{"formula": "W diffusion along the Σ7 (0001) twist grain boundary in hcp Ru", "xc": "GGA-PBEsol", "remark": "the same calculation in r2SCAN missed its lab check", "segregation energy from its most stable site in bulk Ru (negative if bound) [eV]": -0.14}